First-principles data

At the SevenNet-l3i5 (machine-learned potential) level, NiFe3Mn4 in P-4m2, #115 (remark: without LO-TO splitting) shows a highest-frequency Γ mode without LO–TO splitting of 276 cm-1.
At the PBEsol level, ZnUSr2O6 in Fm-3m, #225 (remark: without LO-TO splitting) shows a highest-frequency Γ mode without LO–TO splitting of 785 cm-1.